First-principles data

Calculations on Ti₂Pd₂InBi in No. 122 with r²SCAN (remark: doubtful) yield a mean electron mass of 0.94 electron masses.